{"compound": "Ru(0001), with a quarter layer of O in hcp hollows (2×2)", "system": "gain peak (mostly the scissor of CH2 bonded to C and Ru) in the infrared difference spectrum (after less before, reacting groups only, field normal to the surface, 20 cm-1 line width) of the step Pt(MeCp)Me3 → C9H15Pt* + H* (Pt(MeCp)Me3 dissociates at a C-H bond of the ring's methyl), cell area 1.0 nm²", "method": "r2SCAN+rVV10", "remark": "not checked against measurements; the product may have lower forms", "infrared intensity gained (per cell, as that of one line of the same height) [km/mol]": 3.8}
{"compound": "zinc-blende ZnS(110), with one H2S for each top Zn, a third of them split into SH and H", "system": "band of the scissor of SH2 bonded to Zn (3 modes per cell) at the reacting site before the step S-H* + SiMe3(NMe2) → S-SiMe3* + HNMe2, 1.2 nm² cell", "method": "PBEsol", "harmonic wavenumber (intensity-weighted mean) [cm-1]": 1099}
{"compound": "a-InGaZnO (In:Ga:Zn = 4:1:1)", "system": "O atom (bonded to 2 Ga and 2 Zn at 1.83 to 2.41 Å), defect-free quenched configuration #5", "method": "LAK on r2SCAN geometries", "remark": "such values missed their lab check; a learned potential made the glass", "quadrupole coupling C_Q of ¹⁷O [MHz]": -3.73}
{"compound": "monoclinic ZrO2", "space_group": "P21/c", "system": "Be on Zr's site, charge -1, spin 1/2, about C1 symmetry, nucleus: Zr with 7 O at 2.04 to 2.27 Å, 2.27 Å from the atom with the most spin", "method": "HSE06", "remark": "this charge is never the stable one; the isotropic part is numerically unsure by about 3 MHz; the isotropic part lacks core polarization", "isotropic ⁹¹Zr hyperfine coupling a [MHz]": 6.28}
{"compound": "Pt2Si", "space_group": "I4/mmm, No. 139", "system": "fully relaxed (011)[100] shear deformation", "method": "r²SCAN", "strain energy (at 1.4% shear strain) [meV/atom]": 1.0, "strain energy (at 3.5% shear strain) [meV/atom]": 6.5, "strain energy (at 5.2% shear strain) [meV/atom]": 14.5, "strain energy (at 6.1% shear strain) [meV/atom]": 19.7, "strain energy (at 7% shear strain) [meV/atom]": 25.8, "strain energy (at 7.9% shear strain) [meV/atom]": 32.7}
{"compound": "reaction Al(N(CH3)2)2Br* → Al(N(CH3)2)Br* + N(CH3)2* on Al-terminated D023-ZrAl3(110)", "method": "harmonic transition-state theory on optB88-vdW//rev-vdW-DF2", "remark": "the same calculation in rev-vdW-DF2 missed its lab check on barriers", "log10 of the forward rate constant in s⁻¹ (200 °C)": 6.2, "log10 of the forward rate constant in s⁻¹ (300 °C)": 7.5, "log10 of the forward rate constant in s⁻¹ (400 °C)": 8.3, "log10 of the backward rate constant in s⁻¹ (300 °C, per site at unit coverages)": 4.1, "log10 of the reaction probability per collision from the gas (300 °C)": 0.0}
{"compound": "Co substitutionals on Si sites at the (101) TB in C54 TiSi2", "system": "2.49 solute atoms per nm², axes named a < b < c", "method": "r2SCAN + Landauer transport", "remark": "this method missed its lab check on pure metals' clean boundaries; the functionals differ widely on the added resistance; what a magnetic solute adds depends strongly on the functional; the functionals differ on the solute's moment; may not be converged", "specific resistance added to the clean boundary's [fΩ m²]": 0.321, "specific resistance [fΩ m²]": 1.30, "mean electron reflection probability [%]": 45.6, "Landauer conductance per area [×10¹⁵ S/m²]": 0.3500}
{"compound": "gas-phase abstraction SiH(N(CH3)2)3 + Cl → SiH(N(CH2)(CH3))(N(CH3)2)2 + HCl", "method": "PBE0-D3(BJ)//ωB97X-D3(BJ)", "reaction enthalpy at 298 K [kJ/mol]": -56.8}
{"compound": "hydrogen-terminated diamond (111) surface with one H on each surface C", "system": "band of the rock of CH3 bonded to N (mixed with the antisymmetric Hf-N stretch of N bonded to two C and Hf; the 4th highest in wavenumber of 4 such; 3 modes per cell) at the reacting site after the step C-H* + Hf(NMe2)4 → C-Hf(NMe2)3* + HNMe2, cell area 0.9 nm²", "method": "PBEsol", "remark": "the product may have lower forms", "harmonic wavenumber (intensity-weighted mean) [cm-1]": 521}
{"compound": "Ge", "system": "Sb_Ge-Si_Ge associate, at the measured lattice, charge +1, C3v symmetry, local vibrational mode: the 2nd highest of 2, mainly a stretch of Sb-Si", "method": "HSE06", "harmonic wavenumber (64-site cell, one k-point) [cm-1]": 366}
{"compound": "V_O at the 180° (010) DW in polar o-phase HfO2 (Pca2_1)", "system": "defect of charge +1 at the 4-coordinated O site (0.25, 0.25, 0.25) in paraelectric parent coordinates, one per 53 Å² of wall, tetragonal pattern unreversed, polar layers unshifted, oxygen staying within its cation tetrahedron as the wall advances", "method": "LDA on r2SCAN+rVV10 geometries", "remark": "not checked against measurements; may be far too low, as this method favours a form midway through the step", "barrier for the same area of wall without the defect [eV]": 0.191}
{"compound": "low-density non-crystalline InGaZnO4 (mass density 5.53 g/cm³)", "system": "O atom (bonded to 1 Ga and 2 Zn; 3.21 Å from the defect) (the lower in coupling of 2 such) at two interstitial H from a split H2 (charge 0; as one H on metal and a hydroxyl; the metals nearest to either H are Zn at 1.7 Å, Zn at 1.7 Å, Zn at 2.3 Å, Ga at 2.4 Å and Ga at 2.6 Å)", "method": "r²SCAN", "remark": "such values missed their lab check; a learned potential made the glass", "quadrupole coupling C_Q of ¹⁷O [MHz]": 3.52, "field-gradient asymmetry η": 0.47}